oxygen at the Σ3 (112)[1-10] symmetric tilt grain boundary in fcc iridium, solute on the Ir site 0.2 Å away from the interface plane, boundary area of 0.72 nm² per solute atom by r2SCAN meta-GGA (remark: this method missed its lab check; the solute relaxes over 1 Å off that site) -> E_seg relative to a substitutional site in bulk Ir (negative if bound) -0.59 eV